{"compound": "Cl_O defect in a-In-Ga-Zn-O with a cation ratio of In:Ga:Zn = 3:2:1", "system": "4-fold O site, pre-defect distances 1.88/1.89 Å to Ga and 2.25/2.29 Å to In", "method": "HISS", "remark": "a learned potential made the glass; not checked against measurements; one site in one model; includes a lasting rearrangement of the glass", "Fermi level, counted upwards from the conduction band minimum, at which the ion takes two electrons and parts into a neutral O vacancy and a distant ion (charge +1) [eV]": 0.46}
{"compound": "a-SiO2 surface at a coverage of 4.1 OH/nm²", "system": "band of the bend of OH bonded to Si (the 3rd highest in wavenumber of 3 such; one mode per cell) at the reacting site before the step O-H* + O-Si(nPr)Cl2* → (O)2Si(nPr)Cl* + HCl (earlier: Si(nPr)Cl3 binds at O-H and loses Cl as HCl), 1.5 nm² per periodic cell", "method": "r²SCAN+rVV10", "remark": "not checked against measurements; one small patch, and a learned potential made the glass", "out-of-plane IR intensity per cell [km/mol]": 18}
{"compound": "adsorbed Al(CH3) on the (100) surface of rhodium", "system": "slab cell with a surface area of 1.16 nm²", "method": "rev-vdW-DF2", "remark": "at best metastable in rev-vdW-DF2; a forced packing, past saturation", "φ (coverage 11.2 nm⁻²) [eV]": 4.73, "average QTAIM (Bader) charge per adsorbate at 11.2 nm⁻² [e]": 1.30, "φ (coverage 12.0 nm⁻²) [eV]": 4.24, "average QTAIM (Bader) charge per adsorbate at 12.0 nm⁻² [e]": 1.32}
{"compound": "theta-alumina", "system": "Mg incorporated on the Al sublattice next to an interstitial H atom, charge -1, spin 1/2, on the Al site with 6 O at a mean 1.93 Å, about C1 symmetry, nucleus: Al with 4 O at 1.77 to 1.79 Å and 1 H at 1.99 Å, 1.99 Å from the atom with the most spin", "method": "r²SCAN on HSE06 geometries", "remark": "this charge is never the stable one", "N↑ − N↓ in the atom's Voronoi cell [electrons]": 0.034}
{"compound": "Ga vacancy near the SiO2/GaN(1-100) interface", "system": "3.4 Å into the GaN from interface 2, site bonded to 4 N", "method": "HISS", "remark": "one site in one model; the defect moves or rebonds away from this site; a broken-symmetry spin state; the same calculation in HSE06 missed its lab check", "U_eff = E(q+1) + E(q−1) − 2E(q) at q = +2 [eV]": -0.85, "U_eff = E(q+1) + E(q−1) − 2E(q) at q = +1 [eV]": 0.92}
{"compound": "InAlP2", "space_group": "P-4m2", "system": "interstitial Cl", "method": "r2SCAN meta-GGA", "nearest-neighbour Cl–P distance, charge state +1 [Å]": 2.19, "nearest-neighbour Cl–Al distance, charge state 0 [Å]": 2.14, "nearest-neighbour Cl–Al distance, charge state -1 [Å]": 2.33}
{"compound": "3C-silicon carbide", "system": "Co incorporated on the Si sublattice, net magnetization 1 μB (q = 0), 2 μB (q = -1), metastable geometry for q = -1", "method": "DD-r²SCAN", "remark": "such barriers missed their lab check, and real ones can be far lower", "non-radiative electron-capture barrier by Marcus theory, starting from charge state 0 [eV]": 0.42, "nonradiative hole capture barrier in the Marcus approximation, charge state -1 before capture [eV]": 1.04}
{"compound": "Mo", "space_group": "Im-3m", "system": "free-standing 1.18 nm thick (111) film, 13 atomic layers, with 5.8 F atoms/nm² adsorbed in an ordered layer on the top face", "method": "RPBE on rescaled r²SCAN geometries", "remark": "this method missed its lab check on elements' work functions", "electron work function W, mean of the top and bottom sides [eV]": 4.15}
{"compound": "monoclinic P21/c HfO2 co-doped with Ba (3.12%) and Ta (6.25%) on the cation sublattice", "system": "fully relaxed Hf29Ta2BaO64 supercell, one special quasi-random structure", "method": "r2SCAN meta-GGA", "orientationally averaged static dielectric constant, clamped cell": 19.2, "smallest principal static relative permittivity, strain-clamped": 15.4, "intermediate principal value of the clamped static dielectric tensor": 20.2, "highest principal static k value at fixed strain": 21.8}
{"compound": "monoclinic zirconia", "system": "Al incorporated on the Zr sublattice next to an interstitial H atom, charge +1, spin 1/2, about C1 symmetry, nucleus: O with 4 Zr at 2.15 to 2.33 Å, 2.54 Å from the atom with the most spin", "method": "r²SCAN on HSE06 geometries", "remark": "a lower, rearranged state exists", "¹⁷O quadrupole coupling constant [MHz]": -0.85, "N↑ − N↓ in the atom's Voronoi cell [electrons]": 0.026}
{"compound": "gallium nitride", "space_group": "#186", "system": "Na interstitial at an a-type TED, Burgers vector 1/3⟨11-20⟩, line along [0001], glide plane (1-100), core structure: 5/7 ring, one defect per 10.4 Å of line", "method": "HSE06 on r²SCAN geometries", "remark": "not checked against measurements", "most stable charge state at the dislocation core with the Fermi level 51% of the way up the gap [e]": 1, "thermodynamically stable defect charge state in bulk, EF at 51% of the band gap above the VBM [e]": 1, "+1/0 charge-state transition energy at the dislocation core, referenced to the bulk valence band edge [eV]": 1.89, "0/-1 charge-state transition energy at the dislocation core, referenced to the bulk valence band edge [eV]": 2.36}
{"compound": "single-layer WS2 with an amorphous HfO2 overlayer", "system": "S atom (bonded to 3 W at 2.37 Å; 3.2 Å from the defect's centre; 1.4 Å into the monolayer WS2 from the other interface) at an S vacancy (charge 0; 1.5 Å into the monolayer WS2 from the interface) in a stack", "method": "r²SCAN ΔSCF on HSE06+D3(BJ) geometries", "remark": "atoms' shifts narrowly missed their lab check; one small model of the interface", "sulfur 2p binding-energy shift relative to the mean line inside defect-free monolayer WS2 [eV]": -0.13}